Relaxed structures from a DFT study of the etch step (*Ge)2(*SiCl)GeCl → the surface without it + GeCl2(g) (GeCl2 leaving, with its neighbour's Cl; once the site has reacted with 1 Cl2) on bare Si0.5Ge0.5(100), with buckled dimers (p(2×2))

They can include metastable forms, forms that only their symmetry keeps from distorting, and reference structures, such as a clean host or a free molecule. Many lattices were held, and may come from another functional. Learned potentials proposed many of the starting structures, and made any amorphous part.

A slab (2 Cl, 28 Ge, 16 H and 28 Si atoms), relaxed in r2SCAN+rVV10 with the first 32 atoms held:
74
Lattice="11.0667 0 0 0 11.0667 0 0 0 25" pbc="T T F"
H 3.598 0.842 6.015
H 9.121 0.841 6.005
H 4.704 1.916 6.021
H 10.257 1.954 6.036
H 0.807 3.582 6.037
H 6.372 3.599 6.016
H 1.93 4.685 6.029
H 7.483 4.721 6.046
H 9.133 6.326 6.044
H 3.584 6.371 6
H 4.724 7.489 6.036
H 10.237 7.505 6.044
H 0.831 9.102 6.049
H 6.342 9.119 6.042
H 1.928 10.234 6.016
H 7.467 10.225 6.018
Ge 2.767 0 6.959
Ge 8.3 0 6.959
Si 0 2.767 6.959
Ge 5.533 2.767 6.959
Ge 2.767 5.533 6.959
Si 8.3 5.533 6.959
Si 0 8.3 6.959
Si 5.533 8.3 6.959
Si 1.383 1.383 8.343
Ge 6.917 1.383 8.343
Si 4.15 4.15 8.343
Ge 9.683 4.15 8.343
Si 1.383 6.917 8.343
Si 6.917 6.917 8.343
Ge 4.15 9.683 8.343
Ge 9.683 9.683 8.343
Si 2.707 2.828 9.676
Si 0.053 5.515 9.702
Ge 5.548 5.515 9.729
Ge 2.766 8.261 9.747
Si 8.244 8.314 9.685
Si 5.534 11.065 9.727
Ge 0.009 0.035 9.765
Ge 8.349 2.722 9.79
Ge 4.088 1.41 11.003
Ge 9.653 6.907 10.968
Si 6.957 4.142 11.073
Si 1.413 9.691 11.063
Si 9.739 1.388 11.238
Si 1.354 4.138 11.152
Ge 4.173 6.89 11.23
Ge 6.89 9.675 11.176
Ge 5.544 2.774 12.425
Si 8.317 5.518 12.359
Ge 0.015 8.288 12.368
Si 2.763 11.05 12.393
Ge 8.332 0.002 12.635
Si 0.035 2.76 12.598
Ge 2.727 5.494 12.646
Si 5.519 8.31 12.639
Si 6.961 6.824 13.815
Si 1.507 1.367 13.882
Ge 9.591 4.174 13.899
Si 9.748 9.606 13.915
Si 4.032 9.701 13.886
Ge 6.96 1.495 14.048
Ge 1.378 7.061 13.989
Ge 4.076 3.992 14.069
Si 0.75 10.377 14.64
Si 4.839 0.662 14.676
Si 6.215 4.778 14.693
Si 10.611 5.989 15.096
Ge 8.841 7.695 15.071
Ge 2.393 8.8 15.519
Ge 3.136 2.203 15.572
Ge 7.918 3.252 15.575
Cl 11.025 5.482 17.056
Cl 8.215 8.246 17.089

A slab (2 Cl, 28 Ge, 16 H and 28 Si atoms), relaxed in r2SCAN+rVV10 with the first 32 atoms held:
74
Lattice="11.0667 0 0 0 11.0667 0 0 0 25" pbc="T T F"
H 3.598 0.842 6.015
H 9.121 0.841 6.005
H 4.704 1.916 6.021
H 10.257 1.954 6.036
H 0.807 3.582 6.037
H 6.372 3.599 6.016
H 1.93 4.685 6.029
H 7.483 4.721 6.046
H 9.133 6.326 6.044
H 3.584 6.371 6
H 4.724 7.489 6.036
H 10.237 7.505 6.044
H 0.831 9.102 6.049
H 6.342 9.119 6.042
H 1.928 10.234 6.016
H 7.467 10.225 6.018
Ge 2.767 0 6.959
Ge 8.3 0 6.959
Si 0 2.767 6.959
Ge 5.533 2.767 6.959
Ge 2.767 5.533 6.959
Si 8.3 5.533 6.959
Si 0 8.3 6.959
Si 5.533 8.3 6.959
Si 1.383 1.383 8.343
Ge 6.917 1.383 8.343
Si 4.15 4.15 8.343
Ge 9.683 4.15 8.343
Si 1.383 6.917 8.343
Si 6.917 6.917 8.343
Ge 4.15 9.683 8.343
Ge 9.683 9.683 8.343
Si 5.535 0.002 9.724
Si 2.711 2.827 9.676
Si 0.051 5.516 9.7
Ge 5.546 5.522 9.721
Ge 2.756 8.262 9.746
Si 8.241 8.322 9.687
Ge 0.007 0.023 9.776
Ge 8.352 2.721 9.786
Ge 4.078 1.392 11.001
Ge 9.647 6.902 10.967
Si 1.353 4.141 11.143
Si 6.943 4.132 11.059
Si 1.404 9.667 11.09
Si 9.736 1.392 11.236
Ge 4.177 6.908 11.215
Ge 6.893 9.693 11.177
Si 8.281 5.532 12.345
Ge 5.532 2.777 12.419
Ge 10.994 8.302 12.416
Si 2.74 11.058 12.392
Ge 8.322 0.031 12.648
Si 0.067 2.738 12.584
Ge 2.737 5.503 12.619
Si 5.496 8.348 12.628
Si 6.92 6.849 13.788
Si 1.491 1.309 13.869
Ge 9.607 4.154 13.854
Si 9.774 9.689 13.936
Si 4.036 9.755 13.889
Ge 1.523 7.14 14.012
Ge 6.965 1.539 14.059
Ge 4.059 4.007 14.058
Si 10.56 6.166 14.637
Si 4.825 0.726 14.66
Si 6.184 4.818 14.686
Ge 8.778 7.788 15.012
Si 0.548 10.591 15.088
Ge 3.097 2.224 15.534
Ge 7.915 3.315 15.578
Ge 2.386 8.911 15.551
Cl 10.946 0.231 16.934
Cl 8.312 8.015 17.128

A slab (2 Cl, 28 Ge, 16 H and 28 Si atoms), relaxed in r2SCAN+rVV10 with the first 32 atoms held:
74
Lattice="11.0667 0 0 0 11.0667 0 0 0 25" pbc="T T F"
H 3.598 0.842 6.015
H 9.121 0.841 6.005
H 4.704 1.916 6.021
H 10.257 1.954 6.036
H 0.807 3.582 6.037
H 6.372 3.599 6.016
H 1.93 4.685 6.029
H 7.483 4.721 6.046
H 9.133 6.326 6.044
H 3.584 6.371 6
H 4.724 7.489 6.036
H 10.237 7.505 6.044
H 0.831 9.102 6.049
H 6.342 9.119 6.042
H 1.928 10.234 6.016
H 7.467 10.225 6.018
Ge 2.767 0 6.959
Ge 8.3 0 6.959
Si 0 2.767 6.959
Ge 5.533 2.767 6.959
Ge 2.767 5.533 6.959
Si 8.3 5.533 6.959
Si 0 8.3 6.959
Si 5.533 8.3 6.959
Si 1.383 1.383 8.343
Ge 6.917 1.383 8.343
Si 4.15 4.15 8.343
Ge 9.683 4.15 8.343
Si 1.383 6.917 8.343
Si 6.917 6.917 8.343
Ge 4.15 9.683 8.343
Ge 9.683 9.683 8.343
Si 2.728 2.814 9.67
Si 0.038 5.529 9.71
Ge 5.528 5.536 9.726
Ge 2.77 8.257 9.749
Si 8.25 8.305 9.686
Si 5.536 11.062 9.72
Ge 0.014 0.027 9.775
Ge 8.345 2.726 9.786
Ge 4.115 1.405 11.013
Si 6.942 4.15 11.041
Ge 9.624 6.894 11.015
Si 1.379 4.152 11.113
Si 1.42 9.674 11.075
Si 9.729 1.39 11.239
Ge 6.883 9.663 11.154
Ge 4.171 6.913 11.258
Ge 5.51 2.854 12.406
Si 8.182 5.56 12.387
Ge 11.04 8.316 12.418
Si 2.767 11.056 12.388
Si 0.09 2.756 12.539
Ge 2.739 5.458 12.649
Ge 8.361 11.008 12.617
Si 5.559 8.314 12.669
Ge 9.743 4.32 13.758
Si 1.507 1.356 13.866
Ge 6.816 1.362 13.896
Si 6.945 6.84 13.93
Si 4.032 9.704 13.882
Ge 1.462 7.071 14.035
Si 9.656 9.53 14.016
Ge 4.216 4.087 14.068
Si 0.647 10.397 14.647
Si 4.697 0.688 14.718
Si 10.378 6.417 14.728
Ge 8.253 2.923 15.099
Si 5.386 5.772 15.41
Ge 3.1 2.317 15.533
Ge 8.595 7.872 15.5
Ge 2.386 8.86 15.539
Cl 6.933 4.304 16.437
Cl 9.405 1.846 16.608

A slab (2 Cl, 28 Ge, 16 H and 28 Si atoms), relaxed in r2SCAN+rVV10 with the first 32 atoms held:
74
Lattice="11.0667 0 0 0 11.0667 0 0 0 25" pbc="T T F"
H 3.598 0.842 6.015
H 9.121 0.841 6.005
H 4.704 1.916 6.021
H 10.257 1.954 6.036
H 0.807 3.582 6.037
H 6.372 3.599 6.016
H 1.93 4.685 6.029
H 7.483 4.721 6.046
H 9.133 6.326 6.044
H 3.584 6.371 6
H 4.724 7.489 6.036
H 10.237 7.505 6.044
H 0.831 9.102 6.049
H 6.342 9.119 6.042
H 1.928 10.234 6.016
H 7.467 10.225 6.018
Ge 2.767 0 6.959
Ge 8.3 0 6.959
Si 0 2.767 6.959
Ge 5.533 2.767 6.959
Ge 2.767 5.533 6.959
Si 8.3 5.533 6.959
Si 0 8.3 6.959
Si 5.533 8.3 6.959
Si 1.383 1.383 8.343
Ge 6.917 1.383 8.343
Si 4.15 4.15 8.343
Ge 9.683 4.15 8.343
Si 1.383 6.917 8.343
Si 6.917 6.917 8.343
Ge 4.15 9.683 8.343
Ge 9.683 9.683 8.343
Si 5.542 0.004 9.724
Si 2.729 2.815 9.677
Si 0.035 5.518 9.701
Ge 5.536 5.528 9.715
Ge 2.764 8.268 9.743
Si 8.253 8.3 9.692
Ge 0.013 0.03 9.774
Ge 8.357 2.714 9.795
Ge 4.106 1.398 11.033
Si 6.944 4.158 11.044
Ge 9.641 6.886 11.016
Si 1.348 4.133 11.108
Si 1.417 9.677 11.075
Ge 4.181 6.912 11.225
Ge 6.907 9.691 11.152
Si 9.741 1.382 11.257
Ge 5.59 2.801 12.43
Si 8.244 5.5 12.4
Ge 11.024 8.325 12.397
Si 2.753 11.058 12.402
Si 0.082 2.753 12.579
Ge 2.673 5.522 12.58
Si 5.529 8.356 12.616
Ge 8.361 11.025 12.651
Si 7.08 7.018 13.842
Si 1.49 1.302 13.877
Ge 9.641 4.173 13.876
Si 4.034 9.718 13.89
Ge 6.977 1.486 14.021
Ge 3.979 3.973 13.982
Ge 1.442 7.109 14.021
Si 9.742 9.549 13.978
Si 4.828 0.684 14.652
Si 5.732 5.351 14.727
Si 10.389 6.307 14.658
Si 0.524 10.556 15.052
Ge 3.122 2.201 15.537
Ge 8.717 7.878 15.484
Ge 2.379 8.876 15.549
Ge 8.525 2.694 15.606
Cl 6.716 4.467 16.391
Cl 10.937 0.207 16.917

A slab (2 Cl, 28 Ge, 16 H and 28 Si atoms), relaxed in r2SCAN+rVV10 with the first 32 atoms held:
74
Lattice="11.0667 0 0 0 11.0667 0 0 0 25" pbc="T T F"
H 3.598 0.842 6.015
H 9.121 0.841 6.005
H 4.704 1.916 6.021
H 10.257 1.954 6.036
H 0.807 3.582 6.037
H 6.372 3.599 6.016
H 1.93 4.685 6.029
H 7.483 4.721 6.046
H 9.133 6.326 6.044
H 3.584 6.371 6
H 4.724 7.489 6.036
H 10.237 7.505 6.044
H 0.831 9.102 6.049
H 6.342 9.119 6.042
H 1.928 10.234 6.016
H 7.467 10.225 6.018
Ge 2.767 0 6.959
Ge 8.3 0 6.959
Si 0 2.767 6.959
Ge 5.533 2.767 6.959
Ge 2.767 5.533 6.959
Si 8.3 5.533 6.959
Si 0 8.3 6.959
Si 5.533 8.3 6.959
Si 1.383 1.383 8.343
Ge 6.917 1.383 8.343
Si 4.15 4.15 8.343
Ge 9.683 4.15 8.343
Si 1.383 6.917 8.343
Si 6.917 6.917 8.343
Ge 4.15 9.683 8.343
Ge 9.683 9.683 8.343
Si 2.716 2.82 9.674
Si 0.045 5.525 9.706
Ge 5.538 5.525 9.726
Ge 2.774 8.253 9.749
Si 8.243 8.316 9.687
Si 5.54 11.056 9.717
Ge 0.014 0.028 9.774
Ge 8.348 2.724 9.789
Ge 4.1 1.39 10.992
Ge 9.644 6.912 10.99
Si 1.362 4.148 11.133
Si 6.947 4.147 11.054
Si 1.425 9.676 11.07
Si 9.732 1.387 11.241
Ge 6.886 9.676 11.173
Ge 4.179 6.901 11.251
Ge 5.511 2.797 12.379
Si 8.239 5.566 12.36
Ge 11.051 8.321 12.411
Si 2.766 11.052 12.391
Si 0.06 2.758 12.567
Ge 2.729 5.477 12.647
Ge 8.356 11.036 12.637
Si 5.545 8.314 12.666
Ge 9.666 4.25 13.826
Si 1.502 1.357 13.868
Si 7.032 6.904 13.881
Si 4.031 9.7 13.893
Ge 6.875 1.425 13.961
Ge 4.141 3.996 14.009
Ge 1.435 7.062 14.038
Si 9.661 9.534 14.006
Si 0.655 10.392 14.634
Si 4.75 0.686 14.682
Si 10.356 6.354 14.704
Ge 7.735 3.418 15.112
Si 5.975 5.151 15.066
Ge 8.634 7.878 15.52
Ge 2.368 8.857 15.533
Ge 3.108 2.27 15.553
Cl 5.549 5.689 17.016
Cl 8.321 2.936 17.156

A slab (2 Cl, 28 Ge, 16 H and 28 Si atoms), relaxed in r2SCAN+rVV10 with the first 32 atoms held:
74
Lattice="11.0667 0 0 0 11.0667 0 0 0 25" pbc="T T F"
H 3.598 0.842 6.015
H 9.121 0.841 6.005
H 4.704 1.916 6.021
H 10.257 1.954 6.036
H 0.807 3.582 6.037
H 6.372 3.599 6.016
H 1.93 4.685 6.029
H 7.483 4.721 6.046
H 9.133 6.326 6.044
H 3.584 6.371 6
H 4.724 7.489 6.036
H 10.237 7.505 6.044
H 0.831 9.102 6.049
H 6.342 9.119 6.042
H 1.928 10.234 6.016
H 7.467 10.225 6.018
Ge 2.767 0 6.959
Ge 8.3 0 6.959
Si 0 2.767 6.959
Ge 5.533 2.767 6.959
Ge 2.767 5.533 6.959
Si 8.3 5.533 6.959
Si 0 8.3 6.959
Si 5.533 8.3 6.959
Si 1.383 1.383 8.343
Ge 6.917 1.383 8.343
Si 4.15 4.15 8.343
Ge 9.683 4.15 8.343
Si 1.383 6.917 8.343
Si 6.917 6.917 8.343
Ge 4.15 9.683 8.343
Ge 9.683 9.683 8.343
Si 2.695 2.817 9.697
Si 0.074 5.51 9.706
Ge 5.539 5.52 9.713
Si 8.227 8.327 9.669
Si 5.538 11.044 9.719
Ge 0.018 0.033 9.784
Ge 8.352 2.733 9.787
Ge 2.774 8.263 9.751
Ge 9.719 6.986 10.909
Ge 4.136 1.413 10.991
Si 7.008 4.218 11.044
Si 1.477 9.725 11.085
Si 9.694 1.365 11.245
Si 1.324 4.118 11.209
Ge 4.155 6.868 11.232
Ge 6.854 9.643 11.186
Ge 5.611 2.806 12.332
Si 8.291 5.734 12.283
Si 2.771 0.074 12.446
Ge 0.039 8.343 12.373
Si 10.958 2.775 12.649
Ge 8.314 11.008 12.63
Ge 2.768 5.437 12.686
Si 5.469 8.273 12.677
Ge 6.736 1.312 13.938
Si 1.456 1.438 13.934
Ge 9.183 4.154 13.906
Si 7.108 7.005 13.879
Si 9.714 9.56 13.938
Ge 4.34 3.99 14.024
Ge 1.235 6.898 13.985
Si 3.841 9.484 13.954
Si 4.555 0.491 14.5
Si 10.101 6.201 14.631
Si 0.675 10.421 14.637
Si 6.591 4.825 14.651
Ge 3.205 2.248 15.539
Ge 8.675 7.972 15.519
Ge 2.168 8.677 15.549
Cl 9.443 1.765 16.248
Ge 7.216 1.664 16.461
Cl 6.807 4.328 16.744

A slab (27 Ge, 16 H and 28 Si atoms), relaxed in r2SCAN+rVV10 with the first 32 atoms held:
71
Lattice="11.0667 0 0 0 11.0667 0 0 0 25" pbc="T T F"
H 3.598 0.842 6.015
H 9.121 0.841 6.005
H 4.704 1.916 6.021
H 10.257 1.954 6.036
H 0.807 3.582 6.037
H 6.372 3.599 6.016
H 1.93 4.685 6.029
H 7.483 4.721 6.046
H 9.133 6.326 6.044
H 3.584 6.371 6
H 4.724 7.489 6.036
H 10.237 7.505 6.044
H 0.831 9.102 6.049
H 6.342 9.119 6.042
H 1.928 10.234 6.016
H 7.467 10.225 6.018
Ge 2.767 0 6.959
Ge 8.3 0 6.959
Si 0 2.767 6.959
Ge 5.533 2.767 6.959
Ge 2.767 5.533 6.959
Si 8.3 5.533 6.959
Si 0 8.3 6.959
Si 5.533 8.3 6.959
Si 1.383 1.383 8.343
Ge 6.917 1.383 8.343
Si 4.15 4.15 8.343
Ge 9.683 4.15 8.343
Si 1.383 6.917 8.343
Si 6.917 6.917 8.343
Ge 4.15 9.683 8.343
Ge 9.683 9.683 8.343
Si 2.699 2.817 9.699
Si 0.07 5.506 9.711
Ge 5.538 5.521 9.719
Ge 2.773 8.268 9.748
Si 8.229 8.32 9.67
Si 5.534 11.056 9.717
Ge 0.014 0.036 9.776
Ge 8.356 2.731 9.779
Ge 9.705 6.968 10.933
Ge 4.122 1.408 11.005
Si 6.977 4.172 11.04
Si 1.46 9.723 11.072
Si 9.695 1.368 11.238
Si 1.336 4.132 11.208
Ge 4.164 6.887 11.233
Ge 6.872 9.664 11.161
Si 8.257 5.658 12.299
Si 2.771 0.037 12.434
Ge 5.666 2.713 12.375
Ge 0.037 8.334 12.373
Si 10.994 2.761 12.637
Ge 8.302 11.036 12.622
Ge 2.786 5.454 12.687
Si 5.475 8.331 12.652
Si 7.121 7.092 13.848
Si 1.51 1.459 13.92
Si 3.925 9.607 13.937
Si 9.757 9.621 13.902
Ge 4.376 4.006 14.006
Ge 9.283 4.213 13.969
Ge 1.323 6.964 14.001
Ge 6.914 1.401 14.077
Si 6.654 4.882 14.383
Si 4.755 0.588 14.549
Si 10.18 6.304 14.637
Si 0.731 10.452 14.612
Ge 3.265 2.266 15.515
Ge 8.709 8.041 15.465
Ge 2.254 8.765 15.545
